DFT results

crystal & case & functional & remark & result \\
\hline
amorphous SiO$_{2}$ with 4.1 OH per 100 Å² of surface & reaction O-H* + Ru(dmbd)(CO)3 → O-Ru(CO)3(dmbd·H)* (Ru(dmbd)(CO)3 = tricarbonyl(2,3-dimethylbutadiene)ruthenium) at a full inhibitor layer of bis(dimethylamino)dimethylsilane (bound by SiMe2(NMe2)2 + H* → SiC4H12N* + C2H7N; 2.1 per nm²), 1.45 nm² supercell, gas pressure 10 Pa & transition-state theory on ωB97M-V//r²SCAN+rVV10 & not checked against measurements; one patch of a glass that a learned potential made; the slab has a lower form; with estimated vibrations & log10 of the first-order rate constant for reaction of the adsorbed species, in s⁻¹, at 250 °C -15.1 \\
lone platinum adatom on suspended monolayer 1H-MoS$_{2}$ with a molybdenum monovacancy & - & RPBE on r²SCAN+rVV10 geometries & not checked against measurements; leaving the opening costs more & energy barrier for passing through the monolayer from its lowest-energy site 0.59 eV \\